Calculated properties

crystal; symmetry; system; method; remark; result
ordered Hf0.5Zr0.5O2; Pc; diffusion of interstitial gold, an ordered alloy, path: the lowest for long-range travel along one line, charge +3; GGA-PBEsol; "depends on the cell's size; a rival form or path lies close; not checked against measurements"; "lowest principal value of the saddle's elastic dipole less the ground state's orientation average (positive if it expands the crystal) -17.9 eV; middle principal value of the saddle's elastic dipole less the ground state's orientation average (positive if it expands the crystal) -5.2 eV; highest principal value of the saddle's elastic dipole less the ground state's orientation average (positive if it expands the crystal) 10.1 eV"
bare RuAl(110); -; "surface Al atom (bonded to 6 Ru and 4 Al, and to Ta of the adsorbate; 0.1 Å below the adsorbate-free surface's top heavy atom; one of 2 alike) beside intact adsorbed Ta(NMe2)5, coverage 1.00 per nm²"; r2SCAN on r2SCAN+rVV10 geometries; at best metastable, as a reacted form is lower; "Bader charge of Al (ground state) 1.76 e; Bader charge of Al (with the core hole, counting its charge) 0.31 e"
the transition state for diffusion of O into the Ir(111) surface; -; the most weakly bound atom of an adsorbed layer of 5.2 O atoms/nm² (3 per cell), with the others left on the surface, between its most stable site on the surface and that up to 2.15 Å deep; rev-vdW-DF2; rough, as the saddle is mainly a motion of other atoms; "vibrational frequency of O in the fixed host (lower of two modes across the path) 506 cm⁻¹; vibrational frequency of O in the fixed host (higher of two modes across the path) 546 cm⁻¹"
gaseous RuF3⁻; -; anion of: ruthenium trifluoride; ωB97M-V//ωB97X-D3(BJ); -; ground-state spin multiplicity 5